Compound  Space group  System  Method  Remark  Result  experimental value
Sc5SiS4  I4/m, No. 87  (110) surface, 5.8 Å film  HSE06 hybrid DFT  -  theoretical E_gap 0.00 eV  -
Cs2UBr6  Fm-3m  Ta substituting for U, 1 in 4  GAM  -  theoretical widest band gap in the vicinity of the Fermi level 1.507 eV; theoretical HOMO-LUMO energy gap ΔEHL 0.000 eV  -
ordered Al1.5Ga0.5GeO5  Cm, No. 8  -  r2SCAN meta-GGA  -  Ga2GeO5–Al2GeO5 mixing energy (Cmcm endmembers as reference) 5.932 meV/atom  -
AgCu4Al3  P3m1, No. 156  -  DFT-LDA  -  N(E) within ~0.4 eV of EF 0.286 states/eV per atom  -
RuNi4  Immm  (001) surface, 18.6 Å film  r2SCAN-L  doubtful: it includes the strain energy of another functional's geometry  specific surface energy 2.24 J m-2  -
LaPt4Zn2Al  R-3m, No. 166  neutral platinum-on-lanthanum antisite (Pt_La), 32-atom cell, from the pure elements  HSE06 hybrid DFT  doubtful: it includes the strain energy of another functional's geometry  formation enthalpy 4.00 eV  -
ordered In0.75Ga0.25Se0.5S0.5  Pm, No. 6  -  SevenNet-0+D3(BJ) (machine-learned potential)  -  ΔHf -0.56 eV/atom  -
TiW2  Fd-3m, No. 227  neutral titanium-on-tungsten antisite (Ti_W), 24-atom cell, Ti-rich  GGA-PBEsol  -  formation enthalpy 0.01 eV  -
PdSnF6  R-3, No. 148  indium-on-tin substitution (In_Sn), 1 in 4  r2SCAN meta-GGA  -  N(E) within ~0.4 eV of EF 0.430 states/eV per atom  -
ZrTi3Nb3  P2_1/m, No. 11  -  GGA-PBEsol  -  Debye characteristic temperature from elastic data 241.0 K  -
CaMnRhP2  I-4m2, No. 119  -  GGA-PBEsol  -  N(E) within ~0.4 eV of EF 0.513 states/eV per atom  -
SrLaTeSe  R3m, No. 160  (11-20) surface, 6.6 Å film  r2SCAN meta-GGA  -  mean NN distance 3.070 Å; geometric slab thickness excluding atomic radii 4.832 Å; smallest interatomic separation 2.987 Å  -
YCd2SbO6  R3, No. 146  tin-on-antimony substitution (Sn_Sb), 1 in 4  GGA-PBEsol  doubtful: the moment doesn't fit the electron count, so bands are partly filled on this k-mesh  total spin magnetic moment of the cell 0.873 Bohr magnetons; maximum local spin moment 0.091 Bohr magnetons  -
La3Ni7Cu2  C2/m, No. 12  (100) surface, 12.3 Å film  r2SCAN meta-GGA  -  work function Φ 3.36 eV  -
ordered CaSe0.8Te0.2  I4/m, No. 87  neutral calcium monovacancy (V_Ca) (next to 4 Se and 2 Te), 30-atom cell, from the pure elements  r2SCAN meta-GGA  -  formation enthalpy 6.65 eV  -
HfZrSbAs  P-6m2  neutral As vacancy, 32-atom cell  r2SCAN meta-GGA  -  N(E) within ~0.4 eV of EF 0.470 states/eV per atom  -
eta-AuSn4  Ccce, No. 68  -  r2SCAN+D3(BJ)+SOC  -  N(E) within ~0.2 eV of EF 0.394 states/eV per atom  -
Bi3Te2S  P-3m1, No. 164  selenium-on-tellurium substitution (Se_Te) (6-fold site), 25% Se  B3PW91  doubtful  theoretical widest band gap in the vicinity of the Fermi level 0.520 eV; theoretical HOMO-LUMO energy gap ΔEHL 0.520 eV  -
NaAg2SbBr6  R3, No. 146  neutral interstitial silver (Ag_i), 30-atom cell  r2SCAN meta-GGA  -  total spin magnetic moment of the cell 1 Bohr magnetons; maximum local spin moment 0.243 Bohr magnetons  -
HfSnS2  R-3m  (11-20) surface, 13.9 Å film  r2SCAN meta-GGA  -  specific surface energy 0.70 J m-2  -
Sr3Ag2Ga7  C2/m, No. 12  -  r2SCAN+D3(BJ)  -  N(E) within ~0.4 eV of EF 0.353 states/eV per atom  -
HfPdCu  I4mm, No. 107  (110) surface, 9.5 Å film  BLYP  -  work function Φ 3.53 eV  -
BaMnP  P4/nmm  (100) surface, 5.7 Å film  HSE06 hybrid DFT  doubtful  work function Φ 2.62 eV  -
Cu2Al3  P-3m1, No. 164  hafnium-on-aluminum substitution (Hf_Al) (11-fold site), 1 in 27  r2SCAN meta-GGA  doubtful  substitutional energy 0.64 eV  -
Sc3Fe8Ga  R3m  Pt substituting for Fe (site 2 of 4), 12.5% Pt  GGA-PBEsol  -  lattice constant a 4.799 Å; lattice parameter c 24.38 Å; mean dopant-site bond length (CN = 6) 2.548 Å; ΔV_atom/V_atom 3.982 %  -
MoAu2  Cmcm, No. 63  -  r2SCAN meta-GGA  -  N(E) within ~0.4 eV of EF 0.780 states/eV per atom  -
TiCoAl4  Amm2  (010) surface, 5.9 Å film  HSE06 hybrid DFT  -  theoretical E_gap 0.00 eV  -
titanite-type CaGe2O5  C2/c, No. 15  cobalt-on-calcium substitution (Co_Ca), 1 in 4  HSE06 hybrid DFT  -  theoretical widest band gap in the vicinity of the Fermi level 4.441 eV; theoretical HOMO-LUMO energy gap ΔEHL 4.441 eV; total spin magnetic moment of the cell 3 Bohr magnetons; maximum local spin moment 2.709 Bohr magnetons  -
ordered CdS0.6Te0.4  Cm, No. 8  selenium-on-sulfur substitution (Se_S) (site 2 of 3), 1 in 9  r2SCAN+D4  -  theoretical widest band gap in the vicinity of the Fermi level 0.306 eV; theoretical HOMO-LUMO energy gap ΔEHL 0.306 eV  CdS0.6Te0.4 (alloy): optical gap = 1.54 eV (film, direct allowed transition, Tauc plot)
ordered Cs0.5Na0.5CdSb  P-3m1, No. 164  (11-20) surface, 4.8 Å film  HSE06 hybrid DFT  doubtful: this k-mesh is coarse for a metal  E_vac − E_VBM 3.87 eV  -
Rb2TeO2F4  -  thin (110)-oriented layer, about 10 Å thick ({10-10} on the underlying hexagonal axes)  TASK  -  CBM depth below vacuum 1.40 eV  -
stannite Cu2ZnGeSe4  I-42m  Mn substituting for Zn, 1 in 4  HSE06 hybrid DFT  doubtful: it includes the strain energy of another functional's geometry  substitutional energy -0.37 eV  -